Computed values

Compound, Space group, System, Theory, Remark, Result
InBi3S6 (010), P21/m, 8.0 Å film, PBEsol, -, avg. NN distance rNN 2.518 Å; slab thickness d between the centres of the outermost atoms 7.162 Å; minimum nearest-neighbour distance 2.409 Å
Ba3Pd2Zn4, C2/m, "(001) surface, 8.8 Å film", r2SCAN, -, avg. NN distance rNN 2.819 Å; slab thickness d between the centres of the outermost atoms 6.630 Å; minimum nearest-neighbour distance 2.545 Å
NiHf6Se2 (10-10), P-62m, 6.3 Å film, r2SCAN, -, avg. NN distance rNN 2.700 Å; slab thickness d between the centres of the outermost atoms 4.745 Å; minimum nearest-neighbour distance 2.541 Å
Na2K3I5 (010), Immm, 3.4 Å film, HSE06, -, avg. NN distance rNN 3.375 Å; slab thickness d between the centres of the outermost atoms 0.000 Å; minimum nearest-neighbour distance 3.267 Å
CdSnCl6, R-3, "(10-10) surface, 9.0 Å film", HSE06, -, avg. NN distance rNN 2.410 Å; slab thickness d between the centres of the outermost atoms 10.65 Å; minimum nearest-neighbour distance 2.277 Å
Pt2GeSi2 (010), P21/m, 5.4 Å film, PBEsol, -, avg. NN distance rNN 2.356 Å; slab thickness d between the centres of the outermost atoms 3.682 Å; minimum nearest-neighbour distance 2.325 Å
AlFeCu2O4 (10-10), P-3m1, 4.9 Å film, r2SCAN, -, avg. NN distance rNN 1.835 Å; slab thickness d between the centres of the outermost atoms 4.333 Å; minimum nearest-neighbour distance 1.806 Å
SrBe2N2, I4/mcm, "(100) surface, 8.4 Å film", HSE06, -, avg. NN distance rNN 1.761 Å; slab thickness d between the centres of the outermost atoms 7.201 Å; minimum nearest-neighbour distance 1.499 Å
AgBrCl, P21/m, "sheet, 2 layers", r2SCAN+D3(BJ), -, avg. NN distance rNN 2.517 Å; out-of-plane distance between the outermost atoms 8.932 Å; average spacing between neighboring layers 5.725 Å
Ga2PdHf (100), Pnma, 9.8 Å film, r2SCAN, -, avg. NN distance rNN 2.583 Å; slab thickness d between the centres of the outermost atoms 8.876 Å; minimum nearest-neighbour distance 2.438 Å
HfZrCuSi4, -, "(001) film, about 7 Å thick (on the ordered crystal's own axes), with Ag for the outermost Cu", PBEsol, -, avg. NN distance rNN 2.538 Å; out-of-plane distance between the outermost atoms 6.070 Å; separation between a replacement atom and the closest atom in the rest of the thin film 2.537 Å
Ti2NiO5 (001), Cmcm, 9.8 Å film, HSE06, -, avg. NN distance rNN 1.833 Å; slab thickness d between the centres of the outermost atoms 8.858 Å; minimum nearest-neighbour distance 1.659 Å
CoCr2Ge (110), F-43m, 8.1 Å film, PBEsol, doubtful, avg. NN distance rNN 2.381 Å; slab thickness d between the centres of the outermost atoms 6.512 Å; minimum nearest-neighbour distance 2.296 Å
Ga2AgAsSe2 (100), I-4m2, 10.0 Å film, r2SCAN, -, avg. NN distance rNN 2.447 Å; slab thickness d between the centres of the outermost atoms 8.896 Å; minimum nearest-neighbour distance 2.319 Å
MgCd2ZnSe4, P3m1, "(11-20) surface, 4.2 Å film", HSE06, -, avg. NN distance rNN 2.490 Å; slab thickness d between the centres of the outermost atoms 2.668 Å; minimum nearest-neighbour distance 2.390 Å
HgMgS2 (100), Pna21, 3.5 Å film, HSE06, -, avg. NN distance rNN 2.388 Å; slab thickness d between the centres of the outermost atoms 1.819 Å; minimum nearest-neighbour distance 2.361 Å
NiCoSi2 (010), Pmc21, 17.3 Å film, r2SCAN, -, avg. NN distance rNN 2.243 Å; slab thickness d between the centres of the outermost atoms 16.34 Å; minimum nearest-neighbour distance 2.192 Å
TiRb2Cl4Br2 (100), I4/mmm, 3.6 Å film, HSE06, -, avg. NN distance rNN 2.602 Å; slab thickness d between the centres of the outermost atoms 3.296 Å; minimum nearest-neighbour distance 2.341 Å
Ti6Sn2O, Fm-3m, "(111) surface, 9.5 Å film", r2SCAN, -, avg. NN distance rNN 2.278 Å; slab thickness d between the centres of the outermost atoms 7.757 Å; minimum nearest-neighbour distance 2.055 Å
Pd7V5 (100), C2/m, 8.1 Å film, r2SCAN, -, avg. NN distance rNN 2.575 Å; slab thickness d between the centres of the outermost atoms 6.998 Å; minimum nearest-neighbour distance 2.484 Å
Ga2STe2 (100), Imm2, 8.2 Å film, HSE06, -, avg. NN distance rNN 2.358 Å; slab thickness d between the centres of the outermost atoms 7.202 Å; minimum nearest-neighbour distance 2.207 Å
TiScSi (001), P4/nmm, 21.5 Å film, r2SCAN, -, avg. NN distance rNN 2.732 Å; slab thickness d between the centres of the outermost atoms 19.27 Å; minimum nearest-neighbour distance 2.683 Å
Al2PSb (110), I-42d, 10.3 Å film, HSE06, -, avg. NN distance rNN 2.425 Å; slab thickness d between the centres of the outermost atoms 8.830 Å; minimum nearest-neighbour distance 2.306 Å
WHfO4 (100), P4/nmm, 5.3 Å film, r2SCAN, -, avg. NN distance rNN 2.053 Å; slab thickness d between the centres of the outermost atoms 3.733 Å
Cu2STe, P4mm, "two-dimensional (2D) nanosheet, 2 layers", r2SCAN+D3(BJ), -, avg. NN distance rNN 2.359 Å; out-of-plane distance between the outermost atoms 8.996 Å; average spacing between neighboring layers 5.764 Å
NiMoB2 (001), Pnma, 4.5 Å film, r2SCAN, -, avg. NN distance rNN 2.002 Å; slab thickness d between the centres of the outermost atoms 3.468 Å; minimum nearest-neighbour distance 1.833 Å
NiFe2Mn (100), I4/mmm, 5.2 Å film, PBEsol, doubtful, avg. NN distance rNN 2.437 Å; slab thickness d between the centres of the outermost atoms 3.678 Å; minimum nearest-neighbour distance 2.415 Å
GaAg2Y8 (110), C2/m, 9.8 Å film, r2SCAN, -, avg. NN distance rNN 2.921 Å; slab thickness d between the centres of the outermost atoms 9.100 Å; minimum nearest-neighbour distance 2.859 Å
PdZrGe (010), P21/m, 5.9 Å film, r2SCAN, -, avg. NN distance rNN 2.590 Å; slab thickness d between the centres of the outermost atoms 4.380 Å; minimum nearest-neighbour distance 2.461 Å
Ga2Tb (11-20), P6/mmm, 4.2 Å film, PBEsol, -, avg. NN distance rNN 2.700 Å; slab thickness d between the centres of the outermost atoms 2.335 Å; minimum nearest-neighbour distance 2.520 Å
K4AgCl5, I4, "(100) surface, 14.3 Å film", HSE06, -, avg. NN distance rNN 2.874 Å; slab thickness d between the centres of the outermost atoms 13.95 Å; minimum nearest-neighbour distance 2.600 Å
NbTiSi4 (110), F222, 4.1 Å film, PBEsol, -, avg. NN distance rNN 2.491 Å; slab thickness d between the centres of the outermost atoms 2.280 Å; minimum nearest-neighbour distance 2.450 Å